the gas-phase reaction La(SiH3)3 → La(SiH3)2 + SiH3; ωB97M(2)//PBE0-D3(BJ) (remark: not checked against measurements); bond strength as the dissociation enthalpy at T = 298 K: 221.7 kJ mol⁻¹
gas-phase reaction BiMe2(OEt) → BiMe2 + OEt; CCSD(T)//PBE0-D3(BJ) (remark: not checked against measurements); bond strength as the dissociation enthalpy at T = 298 K: 257.5 kJ mol⁻¹